Relaxed structures from a DFT study of an adatom of Ni on free-standing monolayer MoS2 (2H) under 2% biaxial compression

They can include metastable forms and reference structures, such as a clean host or a free molecule. Learned potentials proposed many of the starting structures, and made any amorphous part.

A slab (Mo36NiS72, charge -1, net moment 1 μB), relaxed in HSE06:
109
Lattice="18.5239 0 0 -9.262 16.0422 0 0 0 19" pbc="T T F"
S 0 1.761 7.435
S 3.08 1.778 7.416
S 6.169 1.784 7.402
S 9.263 1.783 7.392
S 12.357 1.784 7.402
S 15.445 1.778 7.416
S -1.54 4.445 7.411
S 1.54 4.444 7.411
S 4.63 4.449 7.401
S 13.895 4.449 7.401
S 7.719 4.456 7.391
S 10.806 4.456 7.391
S -3.087 7.128 7.396
S 0 7.125 7.395
S 3.087 7.127 7.396
S 6.175 7.129 7.392
S 9.262 7.129 7.391
S 12.349 7.13 7.392
S -4.633 9.805 7.396
S -1.543 9.804 7.391
S 1.543 9.804 7.391
S 4.632 9.805 7.396
S 7.723 9.808 7.401
S 10.8 9.808 7.401
S -6.182 12.486 7.411
S -3.091 12.479 7.395
S 0 12.476 7.391
S 3.091 12.479 7.395
S 6.182 12.486 7.411
S 9.262 12.486 7.415
S -7.736 15.161 7.435
S -4.643 15.153 7.411
S -1.545 15.151 7.396
S 1.546 15.151 7.396
S 4.643 15.153 7.411
S 7.737 15.161 7.434
Mo 0 -0.001 9.011
Mo 3.084 0.006 8.993
Mo 6.178 0.001 8.969
Mo 9.263 0.001 8.962
Mo 12.347 0.001 8.969
Mo 15.44 0.005 8.993
Mo 1.548 2.668 8.993
Mo 4.632 2.674 8.976
Mo 7.721 2.676 8.964
Mo 10.804 2.676 8.963
Mo 13.894 2.674 8.976
Mo 16.977 2.668 8.993
Mo -3.089 5.349 8.968
Mo 3.09 5.349 8.969
Mo 6.178 5.348 8.963
Mo 9.262 5.347 8.961
Mo 12.347 5.348 8.963
Mo 0 5.35 8.974
Mo -4.632 8.021 8.962
Mo -1.542 8.024 8.963
Mo 1.542 8.023 8.963
Mo 4.632 8.02 8.962
Mo 7.719 8.018 8.963
Mo 10.805 8.018 8.963
Mo -6.175 10.692 8.968
Mo -3.084 10.695 8.963
Mo 0 10.695 8.961
Mo 3.084 10.695 8.963
Mo 6.174 10.691 8.968
Mo 9.262 10.694 8.976
Mo -4.629 13.367 8.975
Mo -1.542 13.365 8.963
Mo 1.542 13.365 8.963
Mo 4.628 13.367 8.974
Mo 7.725 13.368 8.992
Mo 10.799 13.367 8.992
S 6.181 1.785 10.537
S 9.263 1.783 10.534
S 12.344 1.785 10.537
S -1.548 4.47 10.544
S 1.548 4.47 10.544
S 4.636 4.46 10.537
S 7.722 4.458 10.533
S 10.803 4.458 10.533
S 13.888 4.46 10.537
S -3.088 7.135 10.532
S 0 7.137 10.537
S 3.088 7.134 10.532
S 6.175 7.129 10.534
S 9.262 7.126 10.533
S 12.349 7.13 10.534
S -4.627 9.801 10.532
S -1.541 9.805 10.533
S 1.541 9.805 10.533
S 4.627 9.801 10.532
S 7.717 9.797 10.537
S 10.806 9.797 10.537
S -6.165 12.467 10.544
S -3.081 12.474 10.538
S 0 12.474 10.533
S 3.081 12.474 10.538
S 6.165 12.466 10.544
S -4.617 15.148 10.544
S -1.539 15.149 10.532
S 1.54 15.149 10.532
S 4.617 15.147 10.544
S 0 1.847 10.632
S 3.096 1.787 10.566
S 15.429 1.787 10.565
S 9.262 12.467 10.565
S -7.663 15.118 10.632
S 7.663 15.118 10.633
Ni 0 0 11.609

A slab (Mo36NiS72, charge -2), relaxed in r2SCAN+rVV10:
109
Lattice="18.6531 0 0 -9.3265 16.154 0 0 0 19" pbc="T T F"
S 3.091 1.792 7.538
S 6.217 1.785 7.494
S 9.331 1.783 7.493
S 12.453 1.791 7.536
S 1.546 4.473 7.536
S 4.655 4.48 7.493
S 7.773 4.492 7.467
S 10.891 4.48 7.493
S 14.002 4.469 7.539
S -3.095 7.155 7.525
S -0.01 7.154 7.523
S 3.1 7.179 7.493
S 6.224 7.175 7.466
S 9.323 7.174 7.466
S 12.445 7.18 7.494
S -4.659 9.871 7.505
S -1.554 9.875 7.498
S 1.553 9.872 7.505
S 4.658 9.876 7.494
S 7.773 9.881 7.493
S 10.889 9.878 7.492
S -6.232 12.584 7.523
S -3.103 12.56 7.498
S -0.003 12.56 7.498
S 3.124 12.585 7.525
S 6.227 12.579 7.538
S 9.322 12.577 7.536
S -4.688 15.255 7.525
S -1.553 15.252 7.505
S 1.582 15.257 7.524
S -0.035 1.771 7.637
S 15.583 1.773 7.637
S -1.553 4.433 7.597
S -7.816 15.281 7.596
S 4.71 15.281 7.596
S 7.773 15.297 7.637
Mo 3.109 0.007 9.128
Mo 12.437 0.008 9.129
Mo 1.563 2.699 9.132
Mo 4.68 2.693 9.08
Mo 7.775 2.703 9.062
Mo 10.866 2.692 9.081
Mo 13.98 2.692 9.132
Mo 0.01 5.378 9.128
Mo 3.12 5.396 9.08
Mo 6.225 5.387 9.055
Mo 9.321 5.386 9.055
Mo 12.426 5.394 9.08
Mo 15.539 5.378 9.129
Mo -4.657 8.077 9.081
Mo -1.552 8.09 9.095
Mo 1.55 8.076 9.082
Mo 4.674 8.067 9.061
Mo 7.774 8.068 9.055
Mo 10.87 8.071 9.061
Mo -6.213 10.771 9.081
Mo -3.103 10.771 9.083
Mo -0.004 10.77 9.083
Mo 3.106 10.771 9.081
Mo 6.214 10.753 9.08
Mo 9.334 10.752 9.08
Mo 7.777 13.449 9.131
Mo -4.65 13.451 9.095
Mo -1.553 13.454 9.083
Mo 1.542 13.454 9.095
Mo 4.672 13.456 9.128
Mo 10.873 13.455 9.128
Mo -3.109 16.147 9.082
Mo 0.003 16.147 9.082
Mo 15.55 0.002 9.24
Mo 18.649 -0.001 9.24
Mo -1.552 2.685 9.24
S 4.682 4.496 10.645
S 7.773 4.502 10.644
S 10.864 4.496 10.645
S 6.234 7.17 10.644
S 9.313 7.169 10.644
S 7.773 9.849 10.644
S 3.156 1.81 10.692
S 6.235 1.797 10.651
S 9.313 1.795 10.653
S 12.387 1.808 10.697
S -1.553 4.532 10.742
S 1.594 4.521 10.697
S 13.953 4.517 10.692
S -3.111 7.196 10.677
S 0.007 7.194 10.678
S 3.12 7.189 10.653
S 12.425 7.19 10.651
S -4.662 9.87 10.656
S -1.554 9.889 10.676
S 1.556 9.87 10.656
S 4.66 9.854 10.651
S 10.887 9.856 10.653
S -6.205 12.549 10.678
S 6.211 12.513 10.692
S 9.339 12.511 10.695
S -3.092 12.553 10.676
S -0.015 12.553 10.676
S 3.097 12.551 10.677
S -7.731 15.232 10.742
S -4.645 15.249 10.676
S 4.625 15.232 10.742
S -1.553 15.255 10.656
S 1.539 15.251 10.679
S 0.122 1.862 10.884
S 15.426 1.863 10.885
S 7.773 15.114 10.885
Ni 17.1 0.894 11.534

A slab (Mo36NiS72, charge -2), relaxed in r2SCAN+rVV10:
109
Lattice="18.6531 0 0 -9.3265 16.154 0 0 0 19" pbc="T T F"
S -0.005 1.773 7.434
S 3.101 1.79 7.417
S 6.21 1.797 7.405
S 9.325 1.798 7.392
S 12.443 1.798 7.409
S 15.555 1.783 7.42
S -1.55 4.473 7.419
S 1.55 4.474 7.416
S 4.662 4.478 7.405
S 7.776 4.489 7.386
S 10.877 4.486 7.391
S 13.989 4.479 7.407
S -3.109 7.177 7.402
S -0.002 7.176 7.399
S 3.108 7.18 7.402
S 6.22 7.176 7.392
S 9.324 7.176 7.391
S 12.436 7.179 7.394
S -4.665 9.872 7.402
S -1.551 9.873 7.389
S 1.549 9.871 7.392
S 4.662 9.873 7.401
S 7.779 9.876 7.409
S 10.874 9.874 7.407
S -6.227 12.574 7.42
S -3.112 12.563 7.399
S -0.004 12.559 7.392
S 3.114 12.566 7.397
S 6.224 12.572 7.416
S 9.322 12.578 7.42
S -7.793 15.262 7.434
S -4.677 15.258 7.417
S -1.554 15.255 7.402
S 1.556 15.253 7.401
S 4.674 15.257 7.416
S 7.79 15.266 7.425
Mo 3.098 0.004 9.005
Mo 6.222 0.001 8.981
Mo 9.328 0.001 8.975
Mo 12.431 0.001 8.982
Mo 1.553 2.68 9.005
Mo 4.666 2.693 8.987
Mo 7.774 2.702 8.975
Mo 10.876 2.697 8.976
Mo 13.991 2.692 8.989
Mo 17.098 2.682 9.009
Mo 0.001 5.385 8.989
Mo 3.112 5.387 8.981
Mo 6.227 5.38 8.975
Mo 9.325 5.383 8.973
Mo 12.427 5.385 8.977
Mo 15.541 5.385 8.983
Mo -4.662 8.077 8.976
Mo -1.553 8.086 8.978
Mo 1.55 8.082 8.977
Mo 4.666 8.076 8.975
Mo 7.774 8.069 8.976
Mo 10.878 8.068 8.977
Mo -3.1 10.765 8.978
Mo -0.002 10.767 8.975
Mo 3.099 10.77 8.977
Mo 6.217 10.764 8.982
Mo 9.328 10.77 8.99
Mo 12.435 10.765 8.983
Mo -4.662 13.461 8.989
Mo -1.552 13.455 8.977
Mo 1.55 13.452 8.977
Mo 4.663 13.461 8.988
Mo 7.773 13.474 9.007
Mo 10.872 13.465 9.009
Mo 6.229 16.147 9.007
Mo 9.322 16.151 9.011
S 3.118 1.8 10.591
S 6.222 1.799 10.557
S 9.325 1.799 10.559
S 12.43 1.8 10.557
S 15.539 1.792 10.593
S -1.558 4.5 10.566
S 1.56 4.498 10.565
S 4.669 4.488 10.557
S 7.779 4.491 10.561
S 10.873 4.487 10.558
S 13.981 4.489 10.56
S -3.111 7.184 10.555
S -0.001 7.187 10.563
S 3.11 7.185 10.552
S 6.221 7.175 10.559
S 9.323 7.171 10.558
S 12.435 7.179 10.56
S -4.659 9.867 10.555
S -1.548 9.875 10.565
S 1.547 9.872 10.56
S 4.656 9.869 10.553
S 7.774 9.864 10.557
S 10.879 9.862 10.56
S -6.208 12.554 10.567
S -3.103 12.558 10.563
S -0.003 12.557 10.56
S 3.105 12.561 10.562
S 6.204 12.552 10.569
S 9.322 12.56 10.593
S 4.647 15.25 10.568
S -4.651 15.255 10.565
S -1.548 15.253 10.552
S 1.549 15.251 10.553
S -0.002 1.852 10.666
S -7.724 15.225 10.666
S 7.722 15.227 10.674
Ni 0.001 0 11.614

A slab (Mo36NiS72, charge -2), relaxed in HSE06:
109
Lattice="18.5239 0 0 -9.262 16.0422 0 0 0 19" pbc="T T F"
S 0 1.756 7.424
S 3.077 1.775 7.407
S 6.167 1.786 7.395
S 9.263 1.785 7.38
S 12.358 1.786 7.396
S 15.449 1.774 7.408
S -1.537 4.441 7.408
S 1.539 4.442 7.407
S 4.631 4.447 7.395
S 13.894 4.447 7.396
S 7.723 4.458 7.377
S 10.803 4.457 7.378
S -3.086 7.129 7.391
S 0 7.126 7.386
S 3.087 7.129 7.391
S 6.178 7.128 7.38
S 9.262 7.126 7.378
S 12.348 7.128 7.381
S -4.631 9.804 7.391
S -1.539 9.805 7.379
S 1.54 9.805 7.379
S 4.632 9.804 7.391
S 7.727 9.808 7.396
S 10.799 9.808 7.396
S -6.183 12.488 7.408
S -3.09 12.478 7.386
S 0 12.473 7.38
S 3.092 12.479 7.386
S 6.184 12.489 7.407
S 9.262 12.491 7.408
S 1.546 15.15 7.39
S -7.741 15.162 7.423
S -4.645 15.153 7.407
S -1.544 15.15 7.391
S 4.646 15.153 7.407
S 7.742 15.163 7.422
Mo 0 -0.001 9.006
Mo 3.075 0.002 8.988
Mo 6.179 0.002 8.962
Mo 9.263 0.002 8.955
Mo 12.347 0.002 8.962
Mo 15.45 0 8.989
Mo 1.541 2.661 8.989
Mo 4.631 2.674 8.969
Mo 7.723 2.681 8.956
Mo 10.802 2.681 8.956
Mo 13.894 2.673 8.97
Mo 16.984 2.661 8.99
Mo 0.001 5.349 8.969
Mo 3.091 5.349 8.962
Mo 6.184 5.346 8.956
Mo 9.262 5.347 8.953
Mo 12.341 5.347 8.956
Mo 15.434 5.348 8.963
Mo -4.632 8.02 8.956
Mo -1.539 8.028 8.957
Mo 1.541 8.028 8.957
Mo 4.633 8.02 8.955
Mo 7.723 8.013 8.956
Mo 10.802 8.013 8.956
Mo -3.078 10.694 8.957
Mo 0 10.694 8.955
Mo 3.079 10.694 8.957
Mo 6.176 10.691 8.962
Mo 9.263 10.695 8.97
Mo 12.349 10.691 8.963
Mo -4.628 13.367 8.969
Mo -1.539 13.361 8.957
Mo 1.54 13.361 8.957
Mo 4.63 13.367 8.969
Mo 7.726 13.379 8.989
Mo 10.798 13.377 8.99
S 6.181 1.788 10.529
S 9.262 1.786 10.531
S 12.344 1.788 10.53
S -1.546 4.469 10.538
S 1.548 4.469 10.538
S 4.639 4.458 10.53
S 7.726 4.459 10.531
S 10.799 4.459 10.531
S 13.886 4.458 10.53
S -3.088 7.136 10.525
S 0.001 7.137 10.535
S 3.089 7.136 10.525
S 6.178 7.127 10.531
S 9.262 7.122 10.531
S 12.348 7.128 10.531
S -4.626 9.799 10.525
S -1.537 9.806 10.533
S 1.538 9.806 10.532
S 4.626 9.8 10.524
S 7.721 9.795 10.529
S 10.804 9.795 10.53
S -6.163 12.468 10.539
S -3.08 12.473 10.535
S 0 12.47 10.532
S 3.082 12.473 10.535
S 6.165 12.467 10.538
S -4.617 15.147 10.538
S -1.537 15.148 10.524
S 1.539 15.148 10.525
S 4.618 15.146 10.539
S 0 1.839 10.638
S 3.095 1.786 10.566
S 15.431 1.784 10.567
S 9.262 12.471 10.567
S -7.668 15.121 10.638
S 7.67 15.122 10.64
Ni 0.001 0 11.623

A slab (Mo36NiS72, charge +2, net moment 2 μB), relaxed in HSE06:
109
Lattice="18.5239 0 0 -9.262 16.0422 0 0 0 19" pbc="T T F"
S 9.262 1.783 7.246
S 7.718 4.456 7.243
S 10.806 4.456 7.243
S 6.175 7.13 7.247
S 9.262 7.13 7.243
S 12.349 7.129 7.247
S 0 1.78 7.314
S 3.086 1.782 7.284
S 6.171 1.784 7.259
S 12.353 1.783 7.259
S 15.438 1.782 7.285
S -1.546 4.439 7.285
S 1.546 4.439 7.285
S 4.63 4.453 7.259
S 13.894 4.452 7.26
S -3.087 7.125 7.254
S 0 7.116 7.263
S 3.088 7.125 7.254
S -4.635 9.806 7.254
S -1.546 9.802 7.253
S 1.546 9.802 7.253
S 4.635 9.806 7.254
S 7.721 9.806 7.26
S 10.803 9.806 7.26
S -6.19 12.484 7.285
S -3.099 12.484 7.262
S 0 12.48 7.253
S 3.099 12.484 7.262
S 6.191 12.484 7.285
S 9.262 12.478 7.285
S -7.72 15.152 7.314
S -4.644 15.161 7.284
S -1.548 15.153 7.254
S 1.548 15.153 7.254
S 4.644 15.161 7.284
S 7.72 15.152 7.314
Mo 6.181 0.005 8.835
Mo 9.262 0.002 8.82
Mo 12.343 0.004 8.835
Mo 4.64 2.679 8.843
Mo 7.722 2.677 8.819
Mo 10.802 2.677 8.819
Mo 13.884 2.679 8.843
Mo 0 5.342 8.847
Mo 6.18 5.349 8.819
Mo 9.262 5.347 8.812
Mo 12.345 5.349 8.819
Mo 3.095 5.35 8.835
Mo 15.43 5.35 8.835
Mo -1.545 8.019 8.824
Mo 1.545 8.019 8.824
Mo 4.634 8.02 8.82
Mo 7.72 8.016 8.819
Mo 10.805 8.016 8.819
Mo 13.891 8.02 8.82
Mo -3.09 10.694 8.824
Mo 0 10.695 8.82
Mo 3.09 10.694 8.824
Mo 6.176 10.687 8.835
Mo 9.262 10.684 8.843
Mo 12.349 10.687 8.835
Mo -4.635 13.371 8.846
Mo -1.545 13.371 8.824
Mo 1.545 13.37 8.824
Mo 4.636 13.371 8.846
Mo 0 0 8.853
Mo 3.096 0.024 8.876
Mo 15.428 0.023 8.876
Mo 1.568 2.669 8.876
Mo 16.956 2.669 8.876
Mo 7.735 13.349 8.876
Mo 10.79 13.35 8.876
S 3.127 1.805 10.439
S 6.196 1.789 10.401
S 9.262 1.786 10.388
S 12.328 1.789 10.401
S 15.397 1.805 10.438
S -1.56 4.482 10.418
S 1.561 4.482 10.417
S 4.648 4.471 10.401
S 7.725 4.46 10.386
S 10.8 4.46 10.386
S 13.876 4.471 10.402
S -3.092 7.139 10.396
S 0 7.139 10.4
S 3.093 7.139 10.396
S 6.178 7.128 10.388
S 9.262 7.123 10.387
S 12.347 7.128 10.389
S -4.625 9.794 10.396
S -1.542 9.804 10.391
S 1.543 9.804 10.391
S 4.626 9.794 10.396
S 7.714 9.781 10.402
S 10.811 9.781 10.402
S -6.16 12.45 10.417
S 6.161 12.45 10.417
S 9.262 12.432 10.439
S -3.079 12.473 10.4
S 0 12.476 10.391
S 3.08 12.472 10.4
S -4.6 15.153 10.417
S -1.533 15.151 10.395
S 1.533 15.151 10.396
S 4.6 15.152 10.417
S 0 1.833 10.46
S -7.673 15.125 10.46
S 7.675 15.126 10.459
Ni 0.001 -0.001 11.757

A slab (Mo36NiS72, charge +1, net moment 1 μB), relaxed in HSE06:
109
Lattice="18.5239 0 0 -9.262 16.0422 0 0 0 19" pbc="T T F"
S 0 1.772 7.335
S 3.081 1.779 7.309
S 6.168 1.783 7.284
S 9.26 1.783 7.273
S 12.351 1.782 7.281
S 15.437 1.778 7.301
S -1.544 4.449 7.29
S 1.545 4.445 7.296
S 4.628 4.449 7.284
S 7.715 4.454 7.272
S 10.804 4.454 7.269
S 13.892 4.451 7.277
S -3.087 7.128 7.269
S 0.002 7.123 7.276
S 3.089 7.126 7.275
S 6.174 7.127 7.273
S 9.26 7.128 7.269
S 12.347 7.128 7.267
S -4.633 9.804 7.269
S -1.543 9.804 7.268
S 1.548 9.804 7.271
S 4.635 9.805 7.276
S 7.72 9.805 7.281
S 10.801 9.805 7.277
S -6.181 12.48 7.29
S -3.092 12.482 7.276
S 0.003 12.48 7.271
S 3.098 12.483 7.281
S 6.187 12.484 7.299
S 9.259 12.479 7.301
S -7.727 15.155 7.335
S -4.64 15.157 7.296
S -1.546 15.153 7.275
S 1.547 15.153 7.276
S 4.643 15.158 7.299
S 7.73 15.157 7.34
Mo 9.262 0.001 8.843
Mo 7.718 2.674 8.845
Mo 10.802 2.675 8.843
Mo 6.176 5.347 8.845
Mo 9.261 5.346 8.838
Mo 12.346 5.348 8.839
Mo 15.431 5.352 8.846
Mo -1.544 8.021 8.838
Mo 1.545 8.022 8.842
Mo 4.632 8.02 8.842
Mo 7.718 8.017 8.842
Mo 10.804 8.017 8.839
Mo 13.892 8.02 8.836
Mo -3.087 10.694 8.838
Mo 0.001 10.695 8.838
Mo 3.089 10.695 8.844
Mo 12.351 10.687 8.846
Mo -1.542 13.369 8.842
Mo 1.545 13.37 8.844
Mo 0.003 0.001 8.904
Mo 3.097 0.005 8.887
Mo 6.179 0.001 8.853
Mo 12.345 0.002 8.853
Mo 15.429 0.015 8.887
Mo 1.553 2.68 8.887
Mo 4.633 2.675 8.865
Mo 13.886 2.677 8.859
Mo 16.963 2.682 8.878
Mo -0.001 5.348 8.856
Mo 3.09 5.351 8.853
Mo 6.175 10.689 8.853
Mo 9.262 10.687 8.858
Mo 10.804 13.348 8.878
Mo -4.631 13.367 8.856
Mo 4.635 13.37 8.863
Mo 7.728 13.354 8.887
S 3.103 1.792 10.449
S 6.187 1.784 10.423
S 9.262 1.783 10.412
S 12.335 1.787 10.42
S 15.414 1.802 10.445
S -1.557 4.483 10.427
S 1.552 4.483 10.432
S 4.638 4.466 10.423
S 7.722 4.458 10.412
S 10.802 4.459 10.409
S 13.883 4.468 10.416
S -3.091 7.138 10.409
S -0.001 7.14 10.413
S 3.089 7.138 10.414
S 6.175 7.129 10.412
S 9.263 7.125 10.409
S 12.349 7.129 10.407
S -4.625 9.796 10.409
S -1.542 9.804 10.406
S 1.542 9.805 10.409
S 4.627 9.797 10.415
S 7.716 9.788 10.42
S 10.812 9.788 10.416
S 9.267 12.447 10.445
S -6.158 12.452 10.428
S -3.079 12.471 10.414
S 0 12.475 10.409
S 3.081 12.473 10.418
S 6.163 12.455 10.434
S -4.604 15.144 10.433
S -1.535 15.148 10.415
S 1.536 15.15 10.415
S 4.606 15.152 10.434
S -0.013 1.857 10.473
S -7.66 15.102 10.473
S 7.669 15.122 10.481
Ni 0.031 0.019 11.733

A slab (Mo36NiS72, net moment 2 μB), relaxed in HSE06:
109
Lattice="18.5239 0 0 -9.262 16.0422 0 0 0 19" pbc="T T F"
S 6.171 1.785 7.24
S 9.262 1.783 7.232
S 12.353 1.785 7.24
S 4.63 4.454 7.244
S 7.718 4.458 7.234
S 10.806 4.458 7.234
S 13.894 4.454 7.244
S -3.087 7.125 7.242
S 0 7.119 7.247
S 3.087 7.125 7.242
S 6.176 7.132 7.238
S 9.262 7.134 7.237
S 12.349 7.132 7.238
S -4.634 9.805 7.241
S -1.544 9.8 7.239
S 1.545 9.8 7.239
S 4.634 9.805 7.241
S 7.722 9.809 7.247
S 10.802 9.809 7.247
S -3.093 12.478 7.241
S 0 12.476 7.236
S 3.093 12.478 7.241
S -1.546 15.151 7.235
S 1.546 15.151 7.235
S 0 1.762 7.288
S 3.084 1.784 7.26
S 15.44 1.783 7.26
S -1.542 4.44 7.262
S 1.542 4.439 7.263
S -6.186 12.484 7.258
S 6.186 12.484 7.259
S 9.262 12.485 7.267
S -7.732 15.159 7.282
S -4.64 15.155 7.252
S 4.64 15.155 7.253
S 7.732 15.159 7.282
Mo 3.096 0.013 8.833
Mo 6.18 0.002 8.81
Mo 9.262 0.001 8.802
Mo 12.345 0.002 8.81
Mo 15.429 0.013 8.833
Mo 1.561 2.664 8.843
Mo 4.638 2.678 8.818
Mo 7.721 2.676 8.803
Mo 10.803 2.676 8.803
Mo 13.886 2.678 8.818
Mo 16.964 2.664 8.842
Mo 0 5.343 8.826
Mo 3.091 5.348 8.817
Mo 6.178 5.349 8.807
Mo 9.262 5.349 8.803
Mo 12.347 5.349 8.806
Mo 15.433 5.348 8.816
Mo -4.632 8.02 8.808
Mo -1.543 8.019 8.81
Mo 1.544 8.019 8.81
Mo 4.632 8.02 8.808
Mo 7.719 8.02 8.809
Mo 10.805 8.021 8.809
Mo -6.174 10.692 8.816
Mo -3.087 10.694 8.808
Mo 0 10.693 8.805
Mo 3.087 10.694 8.808
Mo 6.175 10.692 8.816
Mo 9.262 10.692 8.824
Mo -4.63 13.368 8.819
Mo -1.543 13.368 8.805
Mo 1.543 13.368 8.805
Mo 4.63 13.369 8.819
Mo 7.723 13.363 8.844
Mo 10.801 13.363 8.843
Mo 9.262 16.036 8.864
S 3.115 1.791 10.409
S 6.187 1.785 10.379
S 9.262 1.783 10.372
S 12.337 1.785 10.379
S 15.409 1.791 10.409
S -1.553 4.467 10.394
S 1.553 4.467 10.394
S 4.641 4.462 10.383
S 7.722 4.457 10.373
S 10.802 4.457 10.373
S 13.883 4.463 10.383
S -3.09 7.133 10.38
S 0 7.134 10.384
S 3.09 7.133 10.38
S 6.176 7.129 10.377
S 9.262 7.127 10.375
S 12.348 7.13 10.377
S -4.627 9.8 10.379
S -1.542 9.804 10.376
S 1.542 9.804 10.376
S 4.627 9.8 10.379
S 7.716 9.795 10.385
S 10.808 9.795 10.385
S -6.161 12.464 10.393
S -3.08 12.475 10.379
S 0 12.476 10.373
S 3.08 12.475 10.379
S 6.161 12.465 10.393
S 9.262 12.46 10.413
S -4.611 15.15 10.388
S 4.612 15.15 10.388
S -1.538 15.15 10.373
S 1.538 15.15 10.374
S -0.001 1.821 10.46
S -7.665 15.133 10.452
S 7.666 15.133 10.452
Ni 9.264 15.998 11.768

A slab (Mo36NiS72, charge +1, net moment 1 μB), relaxed in rev-vdW-DF2:
109
Lattice="18.6397 0 0 -9.3199 16.1425 0 0 0 19" pbc="T T F"
S 0 1.778 7.422
S 3.106 1.795 7.383
S 6.211 1.796 7.363
S 9.32 1.796 7.354
S 12.429 1.796 7.363
S 15.534 1.795 7.383
S -1.552 4.468 7.389
S 1.552 4.468 7.389
S 4.66 4.483 7.367
S 7.767 4.487 7.355
S 10.873 4.487 7.355
S 13.98 4.483 7.367
S -3.107 7.169 7.365
S 0 7.162 7.371
S 3.107 7.169 7.365
S 6.215 7.177 7.36
S 9.32 7.18 7.359
S 12.425 7.177 7.36
S -4.664 9.866 7.364
S -1.554 9.859 7.362
S 1.554 9.859 7.362
S 4.664 9.866 7.364
S 7.771 9.872 7.372
S 10.868 9.872 7.372
S -6.222 12.561 7.383
S -3.113 12.556 7.365
S 0 12.553 7.358
S 3.113 12.556 7.365
S 6.222 12.561 7.383
S 9.32 12.565 7.397
S -4.666 15.248 7.378
S -1.555 15.245 7.356
S 1.555 15.245 7.356
S 4.666 15.248 7.378
S -7.777 15.25 7.418
S 7.777 15.25 7.418
Mo 9.32 0.001 8.944
Mo 7.769 2.694 8.946
Mo 10.871 2.694 8.946
Mo 9.32 5.383 8.946
Mo 0 10.759 8.949
Mo -1.553 13.452 8.948
Mo 1.553 13.452 8.949
Mo 0 -0.001 8.996
Mo 3.119 0.017 8.984
Mo 6.222 0.002 8.954
Mo 12.418 0.002 8.954
Mo 15.521 0.017 8.984
Mo 1.574 2.678 8.994
Mo 4.666 2.694 8.965
Mo 13.973 2.694 8.965
Mo 17.066 2.678 8.994
Mo 0 5.376 8.973
Mo 3.113 5.382 8.962
Mo 6.218 5.382 8.95
Mo 12.422 5.382 8.95
Mo 15.527 5.382 8.962
Mo -4.661 8.071 8.952
Mo -1.554 8.067 8.955
Mo 1.554 8.067 8.955
Mo 4.661 8.071 8.952
Mo 7.768 8.071 8.953
Mo 10.872 8.071 8.953
Mo -6.212 10.758 8.963
Mo -3.107 10.759 8.952
Mo 3.107 10.759 8.952
Mo 6.212 10.758 8.963
Mo 9.32 10.761 8.974
Mo 7.766 13.445 8.996
Mo 10.874 13.444 8.996
Mo -4.658 13.452 8.966
Mo 4.658 13.452 8.966
S 6.229 1.796 10.545
S 9.32 1.795 10.535
S 12.411 1.796 10.545
S 4.673 4.493 10.549
S 7.771 4.485 10.538
S 10.868 4.485 10.538
S 13.967 4.493 10.549
S -3.111 7.179 10.547
S 3.111 7.179 10.547
S 6.215 7.174 10.542
S 9.32 7.172 10.541
S 12.425 7.174 10.542
S -4.655 9.859 10.546
S -1.552 9.864 10.541
S 1.552 9.864 10.541
S 4.655 9.859 10.546
S -3.097 12.551 10.545
S 0 12.554 10.538
S 3.097 12.551 10.545
S -1.544 15.245 10.539
S 1.544 15.245 10.539
S 3.136 1.802 10.577
S 15.504 1.802 10.577
S 0 1.875 10.642
S -1.568 4.499 10.562
S 1.568 4.499 10.562
S 0 7.179 10.551
S 7.763 9.855 10.553
S 10.877 9.855 10.553
S -6.195 12.536 10.563
S 6.195 12.536 10.563
S 9.32 12.54 10.579
S -7.68 15.214 10.622
S -4.632 15.246 10.555
S 4.632 15.247 10.555
S 7.68 15.214 10.622
Ni 9.319 16.13 11.646
